compound, case, functional, remark, result
amorphous oxide with a metal composition of In:Ga:Zn = 1:1:2, "O atom (bonded to 1 In and 3 Zn; to 2 In and 2 Zn without the defect; 2.94 Å from the defect) at interstitial H (charge +1; as a hydroxyl; nearest metals Zn at 2.4 Å, Zn at 2.4 Å, Zn at 2.5 Å, In at 2.7 Å and Zn at 2.8 Å)", LAK on r²SCAN geometries, such values missed their lab check; a learned potential made the glass; includes a lasting rearrangement of the glass, ¹⁷O NMR quadrupolar coupling parameter C_Q 3.54 MHz
amorphous oxide with a metal composition of In:Ga:Zn = 10:1:1, "O atom (bonded to 3 In; 1.92 Å from the defect) at two interstitial H from a split H2 (charge 0; as one H on metal and a hydroxyl; the metals nearest to either H are In at 1.9 Å, In at 2.0 Å, In at 2.5 Å, In at 2.6 Å and In at 2.7 Å)", HSE06 on r²SCAN geometries, "such values missed their lab check; a learned potential made the glass; the sign means little, as η is near 1", ¹⁷O NMR quadrupolar coupling parameter C_Q -4.23 MHz
amorphous In-Ga-Zn oxide (In:Ga:Zn = 3:2:1), "O atom (bonded to 1 In and 2 Ga; 2.69 Å from the defect) at interstitial H (charge -1; as a hydroxyl; nearest metals Ga at 2.4 Å, Ga at 2.5 Å, Zn at 2.5 Å, In at 2.7 Å and In at 2.7 Å)", DFT (r2SCAN), "such values missed their lab check; a learned potential made the glass; it may ionize in a larger cell; metals trap two of the electrons, and in HSE06 such forms are almost never as stable as charge +1", ¹⁷O NMR quadrupolar coupling parameter C_Q 5.95 MHz; η (EFG) 0.32
a-InGaO (In:Ga = 1:5), "O atom (bonded to 3 Ga at 1.84 to 1.89 Å) (the highest in coupling of 3 such), defect-free, quenched sample 6", HSE06 on r²SCAN geometries, such values missed their lab check; a learned potential made the glass, ¹⁷O NMR quadrupolar coupling parameter C_Q 6.22 MHz
a-GaZnO (Ga:Zn = 1:2), "O atom (bonded to 3 Ga; 2.60 Å from the defect) at an O vacancy (charge 0; the missing O was bonded to 1 Ga and 2 Zn; nearest metals Ga at 1.5 Å, Zn at 1.5 Å, Zn at 2.1 Å, Ga at 3.2 Å and Zn at 3.4 Å)", HSE06 on r²SCAN geometries, such values missed their lab check; a learned potential made the glass, ¹⁷O NMR quadrupolar coupling parameter C_Q 5.96 MHz
a-InZnO (In:Zn = 1:5), "O atom (bonded to 4 Zn; 2.20 Å from the defect) at interstitial H (charge -1; as a hydroxyl; nearest metals Zn at 2.2 Å, Zn at 2.3 Å, Zn at 2.4 Å, Zn at 2.4 Å and Zn at 2.5 Å)", HSE06 on r²SCAN geometries, "such values missed their lab check; a learned potential made the glass; metals trap two of the electrons, and in HSE06 such forms are almost never as stable as charge +1; includes a lasting rearrangement of the glass", ¹⁷O NMR quadrupolar coupling parameter C_Q -2.83 MHz
amorphous In-Ga-Zn oxide (In:Ga:Zn = 2:1:3), "O atom (bonded to 1 In, 1 Ga and 1 Zn at 1.82 to 2.10 Å), defect-free, quenched sample 7", DFT (r2SCAN), such values missed their lab check; a learned potential made the glass, ¹⁷O NMR quadrupolar coupling parameter C_Q 4.97 MHz; η (EFG) 0.72
a-GaZnO (Ga:Zn = 5:1), "O atom (bonded to 2 Ga at 1.79 to 1.83 Å), defect-free, quenched sample 5", HSE06 on r²SCAN geometries, such values missed their lab check; a learned potential made the glass, ¹⁷O NMR quadrupolar coupling parameter C_Q -5.09 MHz
a-InGaO (In:Ga = 1:2), "O atom (bonded to 1 In and 2 Ga; 3.45 Å from the defect) at interstitial H (charge -1; as H on metal; nearest metals Ga at 1.7 Å, In at 1.9 Å, Ga at 3.0 Å, Ga at 3.3 Å and In at 3.3 Å)", LAK on r²SCAN geometries, such values missed their lab check; a learned potential made the glass; usually not the lowest form at this charge, ¹⁷O NMR quadrupolar coupling parameter C_Q 3.84 MHz
amorphous In-Ga oxide (In:Ga = 2:1), "O atom (bonded to 2 In and 2 Ga; 3.95 Å from the defect) at interstitial H (charge +1; as a hydroxyl; nearest metals In at 2.4 Å, In at 2.4 Å, In at 2.7 Å, Ga at 2.7 Å and Ga at 2.9 Å)", DFT (r2SCAN), such values missed their lab check; a learned potential made the glass, ¹⁷O NMR quadrupolar coupling parameter C_Q 3.03 MHz; η (EFG) 0.36
a-GaZnO (Ga:Zn = 1:5), "O atom (of a hydroxyl; neighbours Ga at 1.93 Å (which has 4 O), Zn at 2.07 Å (4 O), Zn at 2.31 Å (5 O); H at 0.969 Å; 0.97 Å from the defect) at interstitial H (charge +1; as a hydroxyl; nearest metals Ga at 2.5 Å, Zn at 2.6 Å, Zn at 2.9 Å, Zn at 2.9 Å and Zn at 3.0 Å)", HSE06 on r²SCAN geometries, such values missed their lab check; a learned potential made the glass, ¹⁷O NMR quadrupolar coupling parameter C_Q -6.79 MHz; η (EFG) 0.51
amorphous-phase InGaZnO₄, "O atom (bonded to 2 In and 1 Ga; 3.43 Å from the defect) at an O vacancy with one H 4.1 Å away (charge -1; as H on metal; the missing O was bonded to 2 Ga and 1 Zn; the metals nearest to the vacant site are In at 2.0 Å, In at 2.1 Å, In at 2.4 Å, Ga at 2.8 Å and Ga at 3.5 Å)", HSE06 on r²SCAN geometries, "such values missed their lab check; a learned potential made the glass; it may ionize in a larger cell; metals trap two of the electrons, and in HSE06 such forms are almost never as stable as charge +1", ¹⁷O NMR quadrupolar coupling parameter C_Q 5.75 MHz
amorphous oxide with a metal composition of In:Ga:Zn = 1:1:4, "O atom (bonded to 1 Ga and 3 Zn; 3.67 Å from the defect) at an O vacancy with one H 4.2 Å away (charge -1; as H on metal; the missing O was bonded to 1 In and 3 Zn; the metals nearest to the vacant site are Ga at 1.5 Å, In at 1.8 Å, Zn at 2.5 Å, Zn at 2.6 Å and Zn at 3.3 Å)", DFT (r2SCAN), "such values missed their lab check; a learned potential made the glass; metals trap two of the electrons, and in HSE06 such forms are almost never as stable as charge +1", ¹⁷O NMR quadrupolar coupling parameter C_Q 4.07 MHz; η (EFG) 0.49
amorphous Ga-Zn oxide (Ga:Zn = 2:1), "O atom (neighbours Ga at 1.79 Å (which has 4 O), Ga at 1.88 Å (4 O), Ga at 1.98 Å (3 O); 3.05 Å from the defect) at an O vacancy holding one H (charge -1; as H on metal; the missing O was bonded to 3 Ga; nearest metals Ga at 1.5 Å, Ga at 1.7 Å, Ga at 2.1 Å, Zn at 3.6 Å and Ga at 3.6 Å)", LAK on r²SCAN geometries, such values missed their lab check; a learned potential made the glass; metals trap two of the electrons, ¹⁷O NMR quadrupolar coupling parameter C_Q 5.36 MHz; η (EFG) 0.23
amorphous In-Ga-Zn oxide (In:Ga:Zn = 5:1:6), "O atom (bonded to 4 In; 2.95 Å from the defect) at interstitial H (charge +1; as a hydroxyl; nearest metals In at 2.6 Å, In at 2.7 Å, In at 2.7 Å, Zn at 2.9 Å and Ga at 2.9 Å)", LAK on r²SCAN geometries, such values missed their lab check; a learned potential made the glass; includes a lasting rearrangement of the glass, ¹⁷O NMR quadrupolar coupling parameter C_Q 3.33 MHz
amorphous In-Ga-Zn oxide (In:Ga:Zn = 1:4:1), "O atom (bonded to 1 In and 2 Ga; 3.16 Å from the defect) at an O vacancy (charge +2; the missing O was bonded to 1 Ga and 2 Zn; nearest metals Ga at 2.2 Å, Zn at 2.4 Å, Zn at 2.6 Å, Ga at 3.2 Å and Ga at 3.5 Å)", DFT (r2SCAN), such values missed their lab check; a learned potential made the glass; includes a lasting rearrangement of the glass, ¹⁷O NMR quadrupolar coupling parameter C_Q 4.30 MHz; η (EFG) 0.69
a-InGaO (In:Ga = 1:1), "O atom (bonded to 2 In and 1 Ga at 1.88 to 2.17 Å), defect-free, quenched sample 8", DFT (r2SCAN), such values missed their lab check; a learned potential made the glass, ¹⁷O NMR quadrupolar coupling parameter C_Q 5.63 MHz; η (EFG) 0.53
amorphous oxide with a metal composition of In:Ga:Zn = 4:1:1, "O atom (bonded to 2 Ga and 1 Zn; to 2 Ga and 2 Zn without the defect; 3.73 Å from the defect) at interstitial H (charge -1; as H on metal; nearest metals In at 1.8 Å, In at 2.1 Å, Zn at 3.0 Å, In at 3.1 Å and In at 3.4 Å)", DFT (r2SCAN), such values missed their lab check; a learned potential made the glass; usually not the lowest form at this charge, ¹⁷O NMR quadrupolar coupling parameter C_Q -4.37 MHz; η (EFG) 0.76
amorphous oxide with a metal composition of In:Ga:Zn = 2:3:1, "O atom (bonded to 3 In and 1 Ga; 3.65 Å from the defect) at interstitial H (charge -1; as a hydroxyl; nearest metals Ga at 2.3 Å, Ga at 2.3 Å, Ga at 2.7 Å, In at 2.8 Å and In at 2.9 Å)", DFT (r2SCAN), "such values missed their lab check; a learned potential made the glass; metals trap two of the electrons, and in HSE06 such forms are almost never as stable as charge +1", ¹⁷O NMR quadrupolar coupling parameter C_Q 2.41 MHz; η (EFG) 0.52
amorphous oxide with a metal composition of In:Ga:Zn = 1:2:1, "O atom (bonded to 3 Ga at 1.83 to 1.91 Å), defect-free, quenched sample 7", HSE06 on r²SCAN geometries, such values missed their lab check; a learned potential made the glass, ¹⁷O NMR quadrupolar coupling parameter C_Q 5.93 MHz
a-InZnO (In:Zn = 2:1), "O atom (bonded to 3 In and 1 Zn; 3.44 Å from the defect) at interstitial H (charge -1; as a hydroxyl; nearest metals In at 2.5 Å, Zn at 2.5 Å, In at 2.6 Å, In at 2.7 Å and In at 3.0 Å)", LAK on r²SCAN geometries, "such values missed their lab check; a learned potential made the glass; it may ionize in a larger cell; metals trap two of the electrons, and in HSE06 such forms are almost never as stable as charge +1; the sign means little, as η is near 1", ¹⁷O NMR quadrupolar coupling parameter C_Q 1.19 MHz
a-InGaO (In:Ga = 3:1), "O atom (bonded to 4 In at 2.12 to 2.58 Å), defect-free, quenched sample 5", DFT (r2SCAN), such values missed their lab check; a learned potential made the glass, ¹⁷O NMR quadrupolar coupling parameter C_Q 6.65 MHz; η (EFG) 0.68
amorphous oxide with a metal composition of In:Ga:Zn = 1:3:6, "O atom (bonded to 1 Ga and 3 Zn; 2.96 Å from the defect) at interstitial H (charge -1; as H on metal; nearest metals Zn at 1.6 Å, In at 2.2 Å, Zn at 2.6 Å, Ga at 2.7 Å and Ga at 3.1 Å)", HSE06 on r²SCAN geometries, such values missed their lab check; a learned potential made the glass; usually not the lowest form at this charge; includes a lasting rearrangement of the glass, ¹⁷O NMR quadrupolar coupling parameter C_Q 3.16 MHz
a-GaZnO (Ga:Zn = 1:1), "O atom (neighbours Ga at 1.86 Å (which has 3 O), Ga at 1.91 Å (4 O), Zn at 1.98 Å (4 O); 2.84 Å from the defect) at an O vacancy holding one H (charge -1; as H on metal; the missing O was bonded to 1 Ga and 3 Zn; nearest metals Ga at 1.8 Å, Zn at 2.6 Å, Zn at 2.6 Å, Zn at 2.7 Å and Ga at 2.8 Å)", DFT (r2SCAN), such values missed their lab check; a learned potential made the glass; metals trap two of the electrons; includes a lasting rearrangement of the glass, ¹⁷O NMR quadrupolar coupling parameter C_Q 5.77 MHz; η (EFG) 0.44